Calculations on an AlOCl/PtSSe van der Waals heterostructure with r2SCAN+rVV10 with HSE06 band edges (remark: this method failed a lab check: barrier for holes) yield a valence band offset of the bottom layer with respect to the top layer of 2.92 eV.
With r2SCAN+rVV10 with HSE06 band edges, we obtain for a MoSSe/PtSeTe van der Waals heterostructure (remark: this method failed a lab check: barrier for holes) a valence band offset of the bottom layer with respect to the top layer of 0.711 eV.